formula; space group; method; average distance between Li and its 2 nearest neighbours [Å]; average distance between Na and its 2 nearest neighbours [Å]
NaLi2Ca6N3Se3; C2/m; r2SCAN; 1.992; 2.312